Formula	Space group	Case	Method	Lattice thermal conductivity (a) [W/(m K)]	Lattice thermal conductivity (b) [W/(m K)]	Lattice thermal conductivity (c) [W/(m K)]
Ba3SrRu2O9	P-3m1	at 300 K	r2SCAN	2.3	2.3	1.7